DFT results

We ran r2SCAN+rVV10 on lutetium chloride (LuCl₃) (space group R3̄c) and found that its magnetization M is 0.00 μ_B/atom.

When Co₅H (space group P1̄) is calculated with DFT (r2SCAN), the magnetization M is 1.44 μ_B/atom.

We ran DFT (r2SCAN) on KYF4 (space group Cmcm) and found that its magnetization M is 0.00 μ_B/atom.

When Si₂O₃Br₂ (space group P321) is calculated with rev-vdW-DF2, the magnetization M is 0.00 μ_B/atom.

We ran DFT (r2SCAN) on Nb₂Os (space group I4/mmm) and found that its magnetization M is 0.00 μ_B/atom.

When MoCl4 (space group P-31m) is calculated with r2SCAN+U+rVV10, the magnetization M is 0.00 μ_B/atom.

When Rb2PtBr6 (space group P63mc) is calculated with r2SCAN+rVV10, the magnetization M is 0.00 μ_B/atom.

We ran DFT (r2SCAN) on Ir₂ZnSn₂ (space group P3̄m1) and found that its magnetization M is 0.00 μ_B/atom.

We ran DFT (r2SCAN) on Tc2GaC (space group P63/mmc) and found that its magnetization M is 0.38 μ_B/atom.

When Gd2ZnSb4 (space group I-4m2) is calculated with DFT (r2SCAN), the magnetization M is 0.00 μ_B/atom.

We ran DFT (PBE) on Bi2Te3 (space group R-3m) and found that its magnetization M is 0.00 μ_B/atom.

We ran r2SCAN+U on MnWF₅ (space group Cm) and found that its magnetization M is 0.00 μ_B/atom.

When NaLi₄Ba (space group F4̄3m) is calculated with DFT (r2SCAN), the magnetization M is 0.07 μ_B/atom.

When Ti₂Ta₃HgF₂ (space group Cm) is calculated with r2SCAN+rVV10, the magnetization M is 0.00 μ_B/atom.

When Cs2SrAuBi (space group P4/nmm) is calculated with DFT (PBE), the magnetization M is 0.00 μ_B/atom.

We ran DFT (PBE) on cryolite-type Na₃GdCl₆ (space group P2₁/c) and found that its magnetization M is 0.70 μ_B/atom.

We ran DFT (r2SCAN) on CoZnAs (space group P4/nmm) (remark: the magnetic order is undecided) and found that its magnetization M is 0.00 μ_B/atom.

When KAgLa₂Se₄ (space group R3̄m) is calculated with DFT (r2SCAN), the magnetization M is 0.00 μ_B/atom.

When tungsten tetrafluoride (WF₄) (space group Fmmm) is calculated with r2SCAN+U, the magnetization M is 0.00 μ_B/atom.

We ran r2SCAN+rVV10 on Ba₅In₂Sn (space group I4/mcm) and found that its magnetization M is 0.21 μ_B/atom.

We ran r2SCAN+rVV10 on TaSF₃ (space group Immm) and found that its magnetization M is 0.00 μ_B/atom.

We ran DFT (r2SCAN) on MnIrP (space group P4/nmm) and found that its magnetization M is 0.00 μ_B/atom.

We ran hybrid DFT (HSE06) on AgAlSiTe₄ (space group I4̄) and found that its magnetization M is 0.00 μ_B/atom.

We ran DFT (PBE) on PrRu₂Be₃ (space group P6/mmm) (remark: 4f moments left out) and found that its magnetization M is 0.00 μ_B/atom.

When GaGeSe (space group R3̄m) is calculated with r2SCAN+rVV10, the magnetization M is 0.00 μ_B/atom.

We ran r2SCAN+U on Pb₃Cr₂(PO₄)₄ (space group P2₁/c) and found that its magnetization M is 0.00 μ_B/atom.

When MnSb₂S₄ (space group P2₁/m) is calculated with r2SCAN+rVV10, the magnetization M is 0.00 μ_B/atom.

When Lu2Hf2O7 (space group Cm) is calculated with DFT (PBE), the magnetization M is 0.00 μ_B/atom.

When MgAl₆P₆Te (space group P6₃) is calculated with DFT (r2SCAN), the magnetization M is 0.00 μ_B/atom.

When CsHfTaO₅ (space group C2/m) is calculated with DFT (PBEsol), the magnetization M is 0.00 μ_B/atom.

When potassium ferrate (K₂FeO₄) (space group Pnma) is calculated with DFT (r2SCAN), the magnetization M is 0.00 μ_B/atom.

We ran DFT (r2SCAN) on Na₅Mn₅P₄N (space group C2/m) and found that its magnetization M is 0.00 μ_B/atom.